DFT results

1. CaSn3Se4 [Pm-3m]: optB88-vdW highest zone-centre vibration of the computed cell 155.1 cm⁻¹
2. CaB2O4 [Cccm]: r2SCAN+rVV10 hole mass (harmonic mean over directions) 1.352 m_e